Computed values

| Crystal | Symmetry | Case | Theory | Result |
|---|---|---|---|---|
| TiAgAl2 (100) | I-4m2 | 9.7 Å film | r2SCAN+SOC | calculated band gap 0.00 eV |
| delta′-Ti2N (101) | - | 14.9 Å film | LDA | density of states within about 0.2 eV of the Fermi level 0.696 states/eV per atom |
| YRh2Sn | P6_3/mmc | neutral V_Y center, 32-atom cell, from the pure elements | r2SCAN | formation energy 4.60 eV |
| Ag9Cu | P4/mmm | - | HSE06 | calculated band gap 0.00 eV |